PBEsol run on amorphous Co50Mo50, melt-quenched, begun with parallel moments (remark: a learned potential made the glass) finished: mean local moment magnitude = 0.06 μB, largest atomic moment (magnitude) = 1.00 μB